Simulation summary

| crystal | space group | method | result |
|---|---|---|---|
| KNa7Ba4Mg4(PO4)8 | P1 | DFT (r2SCAN) | shear modulus 48 GPa; Young modulus 120 GPa |
| MnReO5 | I-4 | DFT (r2SCAN) | ρ 5.47 g/cm³; signed distance to the hull of all other phases (positive above) 88 meV/atom; cohesive energy 5.36 eV/atom |
| (121)-oriented LaY(BO3)2 surface | Pmn2_1 | DFT (r2SCAN) | surface energy 0.91 J m⁻² |
| Ba2Ca3B2C3N4 | Fmmm | DFT (r2SCAN) | ΔH_f -0.91 eV/atom |
| Ba3Ag4 | Immm | r2SCAN+rVV10 | theoretical energy gap 0.00 eV |
| ScAl2SiSe4 | P-3m1 | hybrid DFT (HSE06) | theoretical energy gap 1.53 eV |
| Rh4Hf3Te4 | P-43m | DFT (r2SCAN) | theoretical direct gap E_g^dir 1.20 eV |
| PaSiSe | Pnma | DFT (r2SCAN) | magnetic moment 0.00 Bohr magnetons per atom |
| HgGa4As4Se | R3m | r2SCAN+rVV10 | ρ 6.05 g/cm³; signed distance to the hull of all other phases (positive above) 17 meV/atom; cohesive energy 3.18 eV/atom |
| LiIr2Sn2Ge2 | R-3m | DFT (r2SCAN) | ΔH_f -0.30 eV/atom |
| Mg2GeTe4 | I-4 | r2SCAN+rVV10 | magnetic moment 0.00 Bohr magnetons per atom |
| W2ReAl2 | Cmmm | DFT (r2SCAN) | ΔH_f -0.15 eV/atom |